the first transition structure for solution-phase (water) oxidation of the Ge–Si linkage of Ge(SiH₃)(OH)₂–SiH₃, a cluster model of SiGe, by HO₂⁻ (2 further explicit waters, etchant at 1 mol/L, multistep oxidation; at this point: Si-O forms) was studied in B3LYP-D4/C-PCM, where its d(Ge–Si) for the bond to the leaving group equals 2.413 Å and its imaginary frequency magnitude equals 61 cm-1.

Within B3LYP-D4/C-PCM, the first transition state in the aqueous oxidation of the Ge-Si bond of Ge(OH)3-SiH3 (a cluster model of SiGe) by H2O2 with F⁻ (3 further explicit waters, etchant at 1 mol/L, its parts already together, multistep oxidation; at this point: Si-F forms) is found to have a d(Ge–Si) for the bond to the leaving group of 2.386 Å and an imaginary frequency magnitude of 126 cm-1.

the transition state in the aqueous oxidation of the Ge-Si bond of Ge(SiH3)2(OH)-SiH3 (a cluster model of SiGe) by H2SO5 (3 further explicit waters, etchant at 1 mol/L, its parts already together, one-step oxidation; at this point: Ge-O forms, Si-O forms, Ge-Si breaks, O-O breaks and 2 H transfers) was studied in B3LYP-D4/C-PCM, where its d(Ge–Si) for the bond to the leaving group equals 2.468 Å, its imaginary frequency magnitude equals 367 cm-1, its interatomic distance r(Ge-O) for the developing bond equals 2.746 Å and its bond angle between the attacking and departing groups equals 41 °.

Within B3LYP-D4/C-PCM, the third transition state (TS3) in the aqueous cleavage of the Ge-Si bond of Ge(SiH₃)(OH)F-SiH₃, a cluster model of SiGe, by F⁻ (3 further explicit waters, etchant at 1 mol/L, associative path; at this point: H transfer) is found to have a d(Ge–Si) for the bond to the leaving group of 4.255 Å and an imaginary frequency magnitude of 676 cm-1.

the second saddle point on the path by which water cleaves the Ge–Si bond of the SiGe model compound GeF₃-SiH₃ in aqueous solution (3 further explicit waters, in pure water, associative path; at this point: Ge-Si breaks and H transfer) was studied in B3LYP-D4/C-PCM, where its d(Ge–Si) for the bond to the leaving group equals 2.639 Å and its imaginary frequency magnitude equals 1210 cm-1.

Within B3LYP-D4/C-PCM, the second intermediate of Ge–Si bond scission in GeH(OH)₂–SiH₃ (SiGe cluster model) by HF₂⁻ plus NH₄⁺ in aqueous solution (3 further explicit waters, etchant at 1 mol/L, its parts already together, associative path; at this point: with the bond broken and a new group on the center) is found to have a d(Ge–Si) for the bond to the leaving group of 4.306 Å, a new Ge–F bond length of 1.804 Å and a bond angle between the newly attached and departing groups of 75 °.

Within B3LYP-D4/C-PCM, the second intermediate in Ge–Si bond cleavage of Ge(SiH₃)(OH)F-SiH₃ (SiGe cluster model) by HF in water (3 further explicit waters, etchant at 1 mol/L, associative path; at this point: with the bond broken and a new group on the center) is found to have a d(Ge–Si) for the bond to the leaving group of 4.106 Å.

Within B3LYP-D4/C-PCM, the first intermediate in the aqueous cleavage of the Ge-Si bond of Ge(OH)2-Si on an edge of a ten-atom cage cut from silicon and capped with H, as on a (100) face, with Si elsewhere (a cluster model of SiGe) by HF (3 further explicit waters, etchant at 1 mol/L, associative path; at this point: adduct) is found to have a d(Ge–Si) for the bond to the leaving group of 2.407 Å, a new Ge–F bond length of 2.121 Å and a bond angle between the newly attached and departing groups of 85 °.

Within B3LYP-D4/C-PCM, the third transition state in the aqueous oxidation of the Ge-Si bond of GeH(SiH3)(OH)-SiH3 (a cluster model of SiGe) by H2O2 with HCl (3 further explicit waters, etchant at 1 mol/L, its parts already together, multistep oxidation; at this point: Ge-O forms, O-O breaks and H transfer) is found to have a d(Ge–Si) for the bond to the leaving group of 3.042 Å, an imaginary frequency magnitude of 58 cm-1, an interatomic distance r(Ge-O) for the developing bond of 2.796 Å and a bond angle between the attacking and departing groups of 34 °.